Cd4AsPCl2 (Pm, No. 6), 1 + 1 superlattice by GGA-PBEsol -> volume 27.9 Å³ per atom
RuCoNi intermetallic (P3m1, No. 156) by MACE-MPA-0 (machine-learned potential) -> polycrystalline shear modulus in the Voigt-Reuss-Hill approximation 124.5 GPa, Hill-averaged Young's modulus 315.9 GPa, C11 435.1 GPa, C12 163.2 GPa, C13 117.4 GPa, C33 394.6 GPa
PbSiSnGe (Pm), 2 + 2 superlattice by GGA-PBEsol -> volume 28.9 Å³ per atom
TiMoSSe2Te (Pm, No. 6), 1 + 1 superlattice by DFT-LDA -> volume 20.7 Å³ per atom